Computed values

BaMnRhO6 [P312] (absolute temperature 300 K) was studied in r2SCAN, where its median group velocity vg of the heat carriers in the most thermally resistive direction equals 1.9 km s⁻¹ and its τ_median of heat carriers along the axis of smallest κ equals 11 ps. Within r2SCAN+rVV10 and r2SCAN, indium(III) selenide [Cc] is found to have an elastic constant C44 of 12.6 GPa, an elastic constant C55 of 13.9 GPa, an elastic constant C66 of 16.4 GPa, an elastic constant C15 of 6.4 GPa, an elastic constant C25 of -6.6 GPa and an elastic constant C35 of -1.2 GPa. Within r2SCAN, AgSnO(AsO4) [C2/c] (absolute temperature 300 K) is found to have a lattice thermal conductivity κL of an individual 100 nm crystallite along the a axis of 1.8 W/mK, a lattice thermal conductivity along the b axis within a single 100 nm grain of 1.6 W/mK and a lattice thermal conductivity along the c axis within a single 100 nm grain of 1.8 W/mK. InSiP3 [Pnma] (absolute temperature 300 K) was studied in r2SCAN, where its lattice component of thermal conductivity (κl) equals 3.9 W/mK, its monoisotopic lattice thermal conductivity equals 3.9 W/mK, its κ_lat (grain size 100 nm) equals 2.5 W/mK, its phonon thermal diffusivity Dph equals 2.3 mm²/s, its volumetric specific heat at constant volume equals 1.72 MJ/(m³ K) and its anharmonic phonon line width in % of frequency (heat-capacity-weighted average) equals 1.5.